{"formula": "Sn on Si's site near the interface of SiO2 on Si0.75Ge0.25(001) strained to Si", "case": "at a depth of 1.1 Å in amorphous SiO₂ from interface 1, 4-fold coordinated by O", "xc": "HSE06", "remark": "one site in one model; this method missed its lab check", "one third of the trace of the 119Sn hyperfine tensor A, atom with the most spin, charge state -1 [MHz]": -15699.7}